DFT results

The neutral V_{W} defect (site 2 of 2) in orthorhombic TaNbW2Co12 [Pmm2, No. 25] (32-atom supercell, referenced to the pure elements) was studied in TM (remark: doubtful: it includes the strain energy of another functional's geometry), where its formation energy equals 4.17 eV.
Within N12, the (11-20) hexagonal MnFe surface [P-6m2, No. 187] (thickness t = 4.9 Å) (remark: doubtful) is found to have a calculated band gap of 0.00 eV.
Within r2SCAN+rVV10, the O_{F} defect (next to 1 Au) in monoclinic CuAuF5 [C2/c, No. 15] (1-in-20 replacement) is found to have a net spin moment of the cell of 5 μB and a largest spin moment on one atom of 0.909 μB.
The (010) face of orthorhombic HfO2 (hafnium oxide) [Pbcn, No. 60] (thickness t = 11.4 Å) was studied in LDA, where its electron affinity equals 3.09 eV. Experimentally, HfO2 (phase not stated) has an electron affinity of 2.7 eV.
A sheet of SnGeSe3 [P-31m] (1 layer) was studied in rev-vdW-DF2, where its work function equals 5.37 eV.
Within HSE06, the (100) surface of SrInP [P4/nmm] (4.3 Å film) (remark: doubtful: it includes the strain energy of another functional's geometry) is found to have a surface energy of 0.68 J/m2.
Within r2SCAN+SOC, the (101) tetragonal TaAl surface [I4_1/amd, No. 141] (thickness t = 10.7 Å) (remark: doubtful: it includes the strain energy of another functional's geometry) is found to have a surface energy of 2.19 J/m2.
the (110) tetragonal YSc2In2N5 surface [I4/mmm, No. 139] (thickness t = 7.0 Å) was studied in HSE06, where its ionization potential equals 4.27 eV.
The neutral S_{i} defect in monoclinic ordered HfS1.5Se0.5 [Pm, No. 6] (24-atom supercell, referenced to the pure elements) was studied in PET-MAD-S 1.6+D3(BJ) (machine-learned potential), where its formation energy equals 1.19 eV.
Within PBEsol, the Zn_{Pt} defect (11-fold site) in trigonal Pt2Si (diplatinum silicide) [P31m, No. 157] (1-in-18 replacement) is found to have a density of states within about 0.4 eV of the Fermi level of 0.142 states/eV per atom.
Within r2SCAN+rVV10, the (101) tetragonal NiCu4Al5 surface [P4/mmm, No. 123] (thickness t = 11.6 Å) is found to have a surface energy of 1.83 J/m2.
Within LDA, the (001) monoclinic Sr3Si2As4 surface [C2/c, No. 15] (thickness t = 9.3 Å) is found to have an ionization potential of 4.19 eV.
Within MACE-MPA-0 (machine-learned potential), the Sn_{Al} defect in orthorhombic Pt2Al [Pnma, No. 62] (1-in-8 replacement) is found to have a substitution energy of 1.72 eV.
Cu8Sb [I4/mmm] was studied in r2SCAN+SOC, where its density of states within about 0.4 eV of the Fermi level equals 0.300 states/eV per atom.
Within r2SCAN, the neutral V_{Si} defect in hexagonal Sc3Cu4Si2 [P-62m, No. 189] (cell size N_atoms = 27) is found to have a mean outward shift of the defect site's first shell of neighbours of 0.022 Å and a largest shift of a host atom of 0.149 Å.
Within r2SCAN, the Sb_{P} defect in trigonal BaMnP2Se8 [P-3, No. 147] (1-in-6 replacement) is found to have a lattice constant a of 6.288 Å, a lattice constant c of 9.071 Å, a mean distance from the doped site to its 4 nearest neighbours of 2.507 Å and a change in volume per atom of 2.163 %.